optB88-vdW run on Cd3ZnSeTe3 [R3m, no. 160] (remark: doubtful: the gap is so narrow that the bands may be inverted) finished: mh* (harmonic average over directions) = 0.111 mₑ
MS2 run on GaB2NP2 [P3m1] finished: mh* (harmonic average over directions) = 0.401 mₑ
TASK run on Cs2PbZnF6 [Fm-3m] finished: mh* (harmonic average over directions) = 0.875 mₑ
r²SCAN+rVV10 run on zinc zirconate (ZnZrO3) [R-3, no. 148] (remark: doubtful) finished: mh* (harmonic average over directions) = 1.679 mₑ
WC run on Au3NbSe2STe [Cm, no. 8] finished: mh* (harmonic average over directions) = 0.403 mₑ
N12 run on SrPb2F6 [Immm] (remark: doubtful) finished: mh* (harmonic average over directions) = 3.208 mₑ
r²SCAN+SOC run on CsRbGa2S4 [C2] finished: mh* (harmonic average over directions) = 1.986 mₑ
vdW-DF-cx run on Cd2YAsO6 [R3, no. 146] finished: mh* (harmonic average over directions) = 2.853 mₑ
GGA-PBEsol run on SnSi4C5 [P3m1] finished: mh* (harmonic average over directions) = 0.606 mₑ, shear modulus (VRH average) = 150.6 GPa, Hill Young's modulus EH = 360.5 GPa, elastic stiffness coefficient c11 = 422.7 GPa, elastic stiffness coefficient c12 = 99.56 GPa
rev-vdW-DF2 run on ScSb3Se4Te2 [Pm, no. 6] finished: mh* (harmonic average over directions) = 0.165 mₑ
WC run on Cd2Pb2SSe3 [P3m1, no. 156] finished: mh* (harmonic average over directions) = 0.701 mₑ
TASK run on MgTlInCl4 [Cm, no. 8] (remark: doubtful) finished: mh* (harmonic average over directions) = 1.988 mₑ